Computed values

When Ga6AlP2As5 (R3m) (+2% uniaxial strain along [0001]) is calculated with DFT (LDA), the average electron effective mass is 0.05 mₑ.
When InGaN2 (Cm) is calculated with DFT-PBE, the average electron effective mass is 0.05 mₑ.
When wurtzite SnC is calculated with optB88-vdW, the average electron effective mass is 0.06 mₑ.
We ran GLLB-SC on an ultrathin sheet of WMoSe4 (remark: doubtful) and found that its average electron effective mass is 0.47 mₑ.